First-principles data

Crystal, System, Theory, Result
gaseous GaFCl2, name: dichlorofluorogallium, ωB97X-D3(BJ), Ga–F interatomic distance 1.737 angstrom; centre-to-ligand Ga–Cl distance 2.101 angstrom; Cl–Ga–Cl valence angle 123 deg; min ∠Cl-Ga-F 118 deg; largest angle subtended at Ga by Cl and F 119 deg
gaseous GaF3(AsH3), -, PBE0-D3(BJ), "Ga-F bond distance, center to ligand 1.744 angstrom; Ga-As bond distance, center to ligand 2.570 angstrom; intrinsic atomic orbital charge on the central Ga 1.36 e; QTAIM atomic charge q(Ga) at the central atom 1.98 e"